DFT results

GaP | DFT (r2SCAN) | ρ_calc 4.13 g/cc | ΔE vs. competing phases -459 meV atom⁻¹ | cohesive energy 3.64 eV per atom [expt.: density = 4.129 g/cm³ (zinc-blende, X-ray density from lattice constant), cohesive energy = 3.65 eV per atom (zincblende)]
trigonal AlGaN2 (P3m1, no. 156) | DFT (r2SCAN) | ρ_calc 4.75 g/cc | ΔE vs. competing phases 8 meV atom⁻¹ | cohesive energy 5.14 eV per atom